Computed values

crystal; symmetry; functional; result
tetragonal Al2ZnNb; I-4m2; r²SCAN; "D_calc 5.65 g/cc; cohesive energy of the solid 4.08 eV atom⁻¹; DOS(EF) 0.352 per eV per atom"
Sr2ErGa2; P4/mbm; r²SCAN; "D_calc 5.25 g/cc; DOS(EF) 1.102 per eV per atom"